Calculated properties

According to r2SCAN, F on O's site next to La on Hf's site in HfZrO4 in Pc (an ordered alloy, in its lowest form at each charge) (remark: the supercell may bias an open shell's anisotropy; not checked against measurements) has a lowest principal elastic dipole moment at charge -1 and E_F = E_v (positive sign: defect expands the lattice) of 15.8 eV, an elastic dipole P_mid (intermediate eigenvalue, positive for outward expansion of the crystal), charge -1, E_F = VBM of 23.9 eV and a most positive principal value of the elastic dipole tensor for charge state -1, Fermi level pinned at the VBM (positive for an expansive defect) of 27.8 eV. According to DD-r2SCAN, Li at the Al position neighboring Zn at the Al position (LiAl–ZnAl) in wurtzite aluminum nitride (most favourable atomic arrangement for each defect charge) (remark: the spin is unsure; not checked against measurements) has an algebraically smallest eigenvalue of P_ij, the elastic dipole tensor, in the 0 charge state (positive if the crystal expands) of 8.3 eV, an intermediate eigenvalue of the elastic dipole tensor in charge state 0 (positive for lattice expansion) of 12.8 eV and a highest principal component of the elastic dipole tensor, P_max (charge state 0, positive for expansion of the host) of 13.5 eV. According to r2SCAN, an Au substitutional neighboring the Fe interstitial (Au(Si)–Feᵢ) in diamond cubic silicon in Fd3̄m (most favourable atomic arrangement for each defect charge) (remark: the spin is unsure) has a lowest principal elastic dipole moment at charge +1 and E_F = E_v (positive sign: defect expands the lattice) of -1.5 eV, an elastic dipole P_mid (intermediate eigenvalue, positive for outward expansion of the crystal), charge +1, E_F = VBM of 1.6 eV and a most positive principal value of the elastic dipole tensor for charge state +1, Fermi level pinned at the VBM (positive for an expansive defect) of 10.6 eV. At the r2SCAN level, S on C's site next to Sc on Si's site in 4H-SiC in P63mc (in its lowest form at each charge) (remark: not checked against measurements) shows a lowest principal elastic dipole moment at charge +1 and E_F = E_v (positive sign: defect expands the lattice) of 10.0 eV, an elastic dipole P_mid (intermediate eigenvalue, positive for outward expansion of the crystal), charge +1, E_F = VBM of 33.9 eV and a most positive principal value of the elastic dipole tensor for charge state +1, Fermi level pinned at the VBM (positive for an expansive defect) of 33.9 eV. According to r2SCAN, Si at the Hf position neighboring Ti at the Hf position (SiHf–TiHf) in m-hafnium oxide (most favourable atomic arrangement for each defect charge) (remark: not checked against measurements) has an algebraically smallest eigenvalue of P_ij, the elastic dipole tensor, in the 0 charge state (positive if the crystal expands) of -22.4 eV, an intermediate eigenvalue of the elastic dipole tensor in charge state 0 (positive for lattice expansion) of -2.6 eV and a highest principal component of the elastic dipole tensor, P_max (charge state 0, positive for expansion of the host) of 1.4 eV. At the HSE06 level, Si at the Zr position neighboring Y at the Zr position (SiZr–YZr) in m-zirconia (most favourable atomic arrangement for each defect charge) (remark: not checked against measurements) shows a lowest principal elastic dipole moment at charge -1 and E_F = E_v (positive sign: defect expands the lattice) of 5.2 eV, an elastic dipole P_mid (intermediate eigenvalue, positive for outward expansion of the crystal), charge -1, E_F = VBM of 10.4 eV and a most positive principal value of the elastic dipole tensor for charge state -1, Fermi level pinned at the VBM (positive for an expansive defect) of 18.1 eV. According to DD-r2SCAN, Se at the P position neighboring a vacant In site (SeP–VIn) in ZB indium phosphide (most favourable atomic arrangement for each defect charge) has a lowest principal elastic dipole moment at charge -1 and E_F = E_v (positive sign: defect expands the lattice) of -7.3 eV, an elastic dipole P_mid (intermediate eigenvalue, positive for outward expansion of the crystal), charge -1, E_F = VBM of -3.4 eV and a most positive principal value of the elastic dipole tensor for charge state -1, Fermi level pinned at the VBM (positive for an expansive defect) of -3.3 eV. According to r2SCAN, interstitial Mo in BN in F-43m (in the lowest form on its migration path) (remark: a rival form or path lies close; not checked against measurements) has a lowest principal elastic dipole moment at charge +2 and E_F = E_v (positive sign: defect expands the lattice) of 25.4 eV, an elastic dipole P_mid (intermediate eigenvalue, positive for outward expansion of the crystal), charge +2, E_F = VBM of 41.2 eV and a most positive principal value of the elastic dipole tensor for charge state +2, Fermi level pinned at the VBM (positive for an expansive defect) of 114.7 eV.